Crystal  Case  Theory  Remark  Result
clean α-Al2O3(0001) surface  I atom (bonded to Ti) of intact adsorbed TiI4, adsorbate coverage of 0.73 per nm²  PBEsol ΔSCF on r2SCAN+rVV10 geometries  not checked against measurements; partly dissociated, with a bond stretched by over 18%; at best metastable, as a reacted form is lower; less sure, as electrons probably drifted into a level that the hole pulls down  core-level I 3d5/2 binding-energy shift (relative to I bonded to Ti in gaseous titanium tetraiodide) -2.05 eV
Si0.5Ge0.5(100), with OH on each dimer's Si and H on its Ge, on alternate sides of the row  I atom (in H2ISi; bonded to Si; accepting an H bond from O) of reacted SiH2I2 (split into H2ISi (on Ge) and I (on Si)), coverage 0.82 per nm²  HSE06 ΔSCF on r2SCAN+rVV10 geometries  not checked against measurements; one random arrangement of the alloy; other products may be lower  core-level I 3d5/2 binding-energy shift (relative to I bonded to Si in gaseous SiH2I2) -1.91 eV